DFT results

1. Mo(CH2CHCH2)4(ads) → Mo(CH2CHCH2)3(CH2CHCH)(ads) + H(ads) on Mo(110) at a CH2CHCH2 precoverage of 2.9 nm⁻², 1.75 nm² cell: harmonic transition-state theory on optB88-vdW//rev-vdW-DF2 (remark: the same calculation in rev-vdW-DF2 missed its lab check on clean surfaces' barriers; the layer rearranges into a higher form than its reference, and a lower one may exist; the search may have missed a lower arrangement of the layer; a lower path may have been missed; may be too fast, as any rise to the separated fragments isn't counted) log10 of the forward rate constant in s⁻¹ at 200 °C 6.8, log10 of the forward rate constant in s⁻¹ at 300 °C 8.0, log10 of the forward rate constant in s⁻¹ at 400 °C 8.8
2. interstitial H in a non-crystalline In-W-Zn mixed oxide (In:W:Zn = 3:1:2 by moles of metal), mean over sites: HSE (remark: a learned potential made the glass; not checked against measurements) lowest one-hop O–O proton transfer barrier, q = +1 0.73 eV, ΔE‡ of the lowest-barrier hop from H on metal to hydroxyl, defect charge -1 0.98 eV